PET-MAD-S 1.6 (machine-learned potential) gives VCoO4 [Cmmm, No. 65] (-2% (100) biaxial strain) a strain-induced change in total energy of 15.02 meV atom⁻¹ and an average in-plane stress (tensile positive) of -14.20 GPa.
PBEsol predicts that ordered HgSe0.125Te0.875 [Pmm2, No. 25] (biaxially strained by +2.4% in the (001) plane, cell otherwise fixed) has a strain-induced change in total energy of 10.21 meV atom⁻¹ and an average in-plane stress (tensile positive) of 1.930 GPa.
PBEsol predicts that Ni7Pd2Fe2Mn [Pmm2, No. 25] (biaxially strained by +3% in the (001) plane, cell otherwise fixed) (remark: doubtful) has a strain-induced change in total energy of 26.76 meV atom⁻¹.
BEEF-vdW gives BaZn2Bi2 [I4/mmm] (+1.5% uniaxial strain along [110]) (remark: doubtful: the k-mesh, or the interpolation on it, may be too coarse) a strain-induced change in total energy of 0.330 meV atom⁻¹ and a uniaxial tensile stress (negative in compression) of 0.200 GPa.
r2SCAN gives In2B2PAs3 [Cm, No. 8] (-1.5% (010) biaxial strain) a strain-induced change in total energy of 5.481 meV atom⁻¹ and an average in-plane stress (tensile positive) of -2.921 GPa.
GFN1-xTB (tight binding) gives CdPd7 [Fm-3m, No. 225] (+1.2% (110) biaxial strain) a strain-induced change in total energy of 1.664 meV atom⁻¹ and an average in-plane stress (tensile positive) of 1.466 GPa.
r²SCAN+rVV10 predicts that Sn4Se3SC4N4F4 [Pm, No. 6] (+1.5% (001) biaxial strain) has a strain-induced change in total energy of 0.802 meV atom⁻¹ and an average in-plane stress (tensile positive) of 0.506 GPa.
LAK gives In3AlP2Sb2 [P3m1] (-1% biaxial strain in the (10-10) plane) a strain-induced change in total energy of 1.915 meV atom⁻¹ and an average in-plane stress (tensile positive) of -1.018 GPa.
PBEsol predicts that Cd3Zn2Te5 [Cm] (+1.6% biaxial strain in the (100) plane) has a strain-induced change in total energy of 3.372 meV atom⁻¹ and an average in-plane stress (tensile positive) of 1.131 GPa.
r2SCAN gives Zn4HgS2Se3 [R3m, No. 160] (-1.6% (10-10) biaxial strain) a strain-induced change in total energy of 4.226 meV atom⁻¹ and an average in-plane stress (tensile positive) of -1.824 GPa.
r²SCAN+D3(BJ)-ATM+SOC predicts that Mg2BaSi2O7 [C2/c, No. 15] (+1% strain applied along the [100] axis) has a strain-induced change in total energy of 0.325 meV atom⁻¹ and a uniaxial tensile stress (negative in compression) of 0.782 GPa.
GFN1-xTB (tight binding) gives Nb7Mo [P4/mmm] (+1.5% biaxial strain in the (110) plane, other dimensions held) a strain-induced change in total energy of 6.560 meV atom⁻¹ and an average in-plane stress (tensile positive) of 3.282 GPa.
r2SCAN gives Ga2Ti2Fe [P4/mbm, No. 127] (-1.5% (001) biaxial strain) (remark: doubtful) a strain-induced change in total energy of 4.520 meV atom⁻¹ and an average in-plane stress (tensile positive) of -3.041 GPa.
PET-OMAD-S (machine-learned potential) predicts that CuPdZr2 [P4/mmm, No. 123] (+2% strain applied along the [110] axis) (remark: doubtful: it relaxed to a cell whose proportions differ from the given one's by over 8%) has a strain-induced change in total energy of 1.610 meV atom⁻¹ and a uniaxial tensile stress (negative in compression) of 1.652 GPa.
BEEF-vdW predicts that kesterite SnZnCu2S4 (+1.6% (110) biaxial strain) has a strain-induced change in total energy of 3.703 meV atom⁻¹ and an average in-plane stress (tensile positive) of 1.834 GPa.
PET-OMAD-S (machine-learned potential) predicts that orthorhombic TiLaO3 (+1.6% strain applied along the [001] axis) has a strain-induced change in total energy of 0.742 meV atom⁻¹ and a uniaxial tensile stress (negative in compression) of 0.975 GPa.